Computed values

[rev-vdW-DF2] decomposition of surface-bound HCHO to surface-bound CH₂ and O on Rh(111) with 11.9 coadsorbed F atoms per nm², 1.01 nm² cell (remark: the barrier may be too high, as the path starts above the reactants' lowest state; the layer rearranges into a higher form than its reference, and a lower one may exist): C-O distance in the transition state (breaking bond) = 1.93 Å, magnitude of the transition state's imaginary frequency (rigid slab) = 491 cm-1, net Bader charge on the adsorbate in the transition state = -0.41 e, zero-point correction to the forward barrier = -0.07 eV